When Mg16Al12P (space group R3m) is calculated with r2SCAN meta-GGA, the N_3p(EF) of Al in states/(eV·Al atom) is 0.33 and the N_3p(EF) of P in states/(eV·P atom) is 0.59.
When Zn2AgMgBa2 (space group Ibam) is calculated with r2SCAN meta-GGA, the calculated band gap is 0.00 eV.
We ran r2SCAN meta-GGA on Ir6Rh3Fe (space group P2_1/m) and found that its V/N is 13.9 Å³/atom.
We ran r2SCAN meta-GGA on PtRh6Ni (space group C2/m) and found that its Ni 3d orbital occupancy per atom is 8.7, its occupied Ni 3d band centre relative to EF is -2.18 eV, its Rh 4d orbital occupancy per atom is 8.2, its occupied Rh 4d band centre relative to EF is -3.04 eV, its Pt 5d orbital occupancy per atom is 8.8 and its occupied Pt 5d band centre relative to EF is -4.03 eV.
When Y8GaSe4S3 (space group R-3m) is calculated with r2SCAN meta-GGA, the mean Bader effective charge QB of Y is 1.71 e, the mean Bader effective charge QB of Ga is -2.25 e, the mean Bader effective charge QB of Se is -1.55 e and the mean Bader effective charge QB of S is -1.74 e.
When ZrHfO (space group P2_1/c) is calculated with r2SCAN meta-GGA, the intraband plasma frequency is 2.96 eV, the rms electron group velocity at EF is 4.22 ×10⁵ m/s, the ρλ is 24.7 ×10⁻¹⁶ Ω m², the lowest free-carrier plasma energy is 2.35 eV, the largest intraband plasma frequency is 3.60 eV and the ρλ along the most favorable axis is 17.1 ×10⁻¹⁶ Ω m².
When Ba2Pd6SnP (space group R-3m) is calculated with r2SCAN meta-GGA, the interband ε2 at 0.5 eV is 34, the interband ε2 at 0.75 eV is 38, the interband ε2 at 1 eV is 22, the interband ε2 at 1.25 eV is 14, the interband ε2 at 1.5 eV is 15 and the interband ε2 at 2 eV is 16.
When Cu9MgSb2 (space group R-3m) is calculated with r2SCAN meta-GGA, the unscreened Drude plasma frequency ħω_p is 4.27 eV, the smallest principal Drude plasma energy ħω_p is 3.93 eV, the energy of the lowest-lying plasmon is 13.80 eV, the quasi-static Q_LSPR (−ε1/ε2) at 633 nm is 0.87, the absorptance averaged over the solar spectrum in the opaque limit is 27 % and the daylight transmission at 10 nm thickness is 23 %.
We ran r2SCAN+rVV10 on GdLaCs2S4 (space group P-3m1) and found that its Bader volume averaged over Cs sites is 36.5 Å^3, its Bader volume averaged over La sites is 21.1 Å^3, its Bader volume averaged over Gd sites is 17.4 Å^3 and its Bader volume averaged over S sites is 33.5 Å^3.
When HfSeS (space group P3m1) is calculated with r2SCAN+rVV10, the mean Bader effective charge QB of Hf is 2.16 e, the mean Bader effective charge QB of Se is -1.02 e and the mean Bader effective charge QB of S is -1.14 e.
When C20H14F4I2N4O2 (space group P-1) is calculated with r2SCAN+rVV10, the Bader volume averaged over C sites is 9.5 Å^3, the Bader volume averaged over H sites is 5.9 Å^3, the Bader volume averaged over O sites is 18.1 Å^3, the Bader volume averaged over N sites is 14.6 Å^3, the Bader volume averaged over I sites is 41.7 Å^3 and the Bader volume averaged over F sites is 16.1 Å^3.
We ran r2SCAN meta-GGA on Zr4Ru7Si6 (space group Im-3m) and found that its minimum ruthenium–silicon bond distance d_min is 2.51 Å and its minimum zirconium–ruthenium bond distance d_min is 2.84 Å.